r2SCAN gives a pair made of a substitutional Al impurity and a substitutional Zn impurity in diamond cubic Si (Fd$\bar{3}$m, cubic) a binding energy (Al$_{Si}^{-}$ + Zn$_{Si}^{0}$ -> (Al$_{Si}$-Zn$_{Si}$)$^{-}$, energy cost of separating the pair) of 0.70 eV.

r2SCAN+rVV10 predicts that monoclinic IrPbAg$_2$Br$_8$ (P2/m, monoclinic) has an E$_{exf}$ of 15.2 meV/Å^2, an E$_{exf}$ per atom of 72 meV/atom, a single-layer electronic density of states at the Fermi energy of 0.64 per eV per atom, a Φ$_{monolayer}$ of 6.39 eV and a single-layer total magnetization of 0.69 μB per formula unit.

r2SCAN with HSE06 band edges gives Ga-site Fe in cubic ordered Ga$_{0.25}$Al$_{0.75}$N (P$\bar{4}$3m, cubic) a (+/2+) defect level above the top of the valence band of 0.38 eV, a (+/2+) defect level below the bottom of the conduction band of 4.25 eV, a (0/+) defect level above the top of the valence band of 0.93 eV, a (0/+) defect level below the bottom of the conduction band of 3.70 eV, a (−/0) defect level above the top of the valence band of 3.73 eV and a (−/0) defect level below the bottom of the conduction band of 0.90 eV.

r2SCAN predicts that a (001) slab of tetragonal PdSrGe$_2$Si (I4mm, tetragonal) (outermost layer half a plane of Sr, subsurface Pd) has a work function Φ of 2.35 eV.

r2SCAN predicts that a (100) slab of orthorhombic GaSr$_2$Si$_3$ (Pmm2, orthorhombic) (outermost layer SrGaSi, subsurface SrSi$_2$) has a work function Φ of 3.55 eV.

r2SCAN gives a neutral Si vacancy in NiPd3Si4 (P21/m) (site 2e at 0.18 0.25 0.46, Si-rich) an unrelaxed E$_{form}$ of 0.82 eV and a Δμ$_{tot}$ of 0.0 μB.

r2SCAN gives a (110) slab of cubic Mg$_3$P$_2$ (outermost layer Mg$_3$P, subsurface 2 P, from the bulk band edges) a conduction band minimum below the vacuum level of 3.25 eV.

r2SCAN gives a (110) slab of orthorhombic ZnGeN$_2$ (outermost layer ZnN, subsurface Zn) a surface formation energy of 2.42 J m⁻².

HSE06 predicts that a (100) slab of triclinic Fe$_3$Ca$_3$N$_5$ (P$\bar{1}$, triclinic) (outermost layer N, subsurface Ca, from the bulk band edges) has a conduction band minimum below the vacuum level of 1.45 eV.

r2SCAN with HSE06 band edges gives an O interstitial in orthorhombic ordered Mg$_{0.75}$Zn$_{0.25}$O (Cmmm, orthorhombic) a spectral width of the emission at T = 300 K (h⁺ capture, initial q = -2) of 0.79 eV.

r2SCAN+rVV10 predicts that monoclinic GdAtBr$_2$ (C2/m, monoclinic) has a magnetic moment of 0.00 μ_B/atom.

r2SCAN with HSE06 band edges gives H at an interstitial site in rhombohedral BaSb$_2$B$_2$O$_7$ (R32, rhombohedral) an unpaired electron count at charge +1 of 0.00, an unpaired electron count at charge 0 of 1 and an unpaired electron count at charge -1 of 0.00.

r2SCAN with HSE06 band edges predicts that In-site Ba in bixbyite In$_2$O$_3$ (Ia$\bar{3}$, cubic) (8a site at (0, 0, 0)) has an unpaired electron count at charge +2 of 1, an unpaired electron count at charge 0 of 1 and an unpaired electron count at charge -1 of 0.00.

r2SCAN predicts that a dilute Sb impurity in tetragonal YSi$_2$ (remark: it replaces Si) has a ΔH$_{sol}$ at saturation of 2.13 eV, a ΔV on adding the solute of 17.8 Å³ per solute atom and a strongest impurity–vacancy binding energy (vacancy on a neighbouring site) of 1.25 eV.

r2SCAN predicts that a neutral Co vacancy in cubic Co$_{21}$Zr$_2$B$_6$ (Fm$\bar{3}$m, cubic) (32f (0.39, 0.39, 0.39), under cobalt-rich growth conditions) has a formation energy E$_f$ of 1.11 eV.

HSE06 predicts that C-site B in hexagonal Al$_5$C$_3$N (P6$_3$mc, hexagonal) (2a site at (0, 0, 0.35)) has a (−/0) defect level above the top of the valence band of 0.16 eV and a (−/0) defect level below the bottom of the conduction band of 1.47 eV.